Simulation summary

Calculations on Sr3Hg2Sb4 in No. 12 with r2SCAN+rVV10 yield a states at the Fermi level of 0.13 per eV per atom.